Computed values

Formula, Symmetry, Case, Theory, Calculated electronic band gap [eV]
Al5Sb3O3, Pmm2, -, SCAN, 0.00
PtCaN, P4_2/mmc, "(110) plane strained biaxially by +4.5%, remaining dimensions unchanged", PBEsol, 0.00